Formula & Symmetry & Case & Theory & Remark & Result \\
\hline
CrAs2 & C2/m & - & PBEsol+DMFT & - & maximum dynamically screened moment of a d shell in the paramagnetic state 0.357 μ_B; maximum short-time (τ = 0) d-shell moment 1.971 μ_B; quasiparticle mass enhancement factor m*/mb 1.326 \\
Ba2MgF6 & No. 139 & (100) surface plane, 6.0 Å film & GGA-PBEsol & - & VBM depth below vacuum 7.68 eV \\
TiSn2PtS8 & No. 164 & bismuth replacing tin, 1 in 6 & r2SCAN+D3(BJ) & - & theoretical max. energy gap near EF 0.216 eV; theoretical E_LUMO − E_HOMO 0.000 eV \\
AlBAs2 & No. 160 & (11-20) surface plane, 7.3 Å film & HSE & - & VBM depth below vacuum 5.63 eV \\
Mo12Sn3Pb & No. 202 & - & r²SCAN & - & volume 16.7 Å^3/atom \\
W5Ir4Ni & P4/mmm & (110) surface, 7.7 Å film & HSE & - & theoretical VBM–CBM gap 0.00 eV \\
tantalum(IV) chloride & No. 12 & neutral chlorine vacancy (site 1 of 3), 40-atom cell, Cl-rich & HSE06+D3(BJ) & doubtful: it includes the strain energy of another functional's geometry & defect formation enthalpy ΔHf 4.38 eV \\
Nb5Mo & No. 123 & (110) surface plane, 9.2 Å film & LDA & doubtful: it includes the strain energy of another functional's geometry & surface energy σ 2.53 J/m2 \\
NbB2 & P-3m1 & V substituting for Nb, 1 in 18 & GAM & - & substitutional energy 0.51 eV \\
In2AlPSb2 & Pm & - & HSE & - & strong-absorption onset (α = 10 μm⁻¹) 2.067 eV; optical reflectivity at a wavelength of 589 nm 37.58 %; optical constant n at 589 nm 4.097; extinction coefficient at 589 nm 0.524; optical constant n at 193 nm 0.969; extinction coefficient at 193 nm 2.397 \\
Y6AlSb2 & No. 189 & - & r²SCAN & - & unit cell dimension a 8.239 Å; lattice constant c 4.365 Å \\
TiNb2C2 & No. 15 & silver replacing titanium, 1 in 6 & GGA-PBEsol & - & substitutional energy 4.29 eV \\